Computed values

| formula | symmetry | case | functional | result |
|---|---|---|---|---|
| (10-10)-oriented GeNb3Si2Ti3 surface | No. 189 | 11.8 Å film | r2SCAN+D3(BJ) | D(E) averaged from about 0.2 eV below to about 0.2 eV above EF 0.806 states/eV per atom |
| CN4NbZr4 | No. 8 | neutral native N interstitial (N_i), 30-atom cell | DFT (PBEsol) | D(E) averaged from about 0.4 eV below to about 0.4 eV above EF 0.313 states/eV per atom |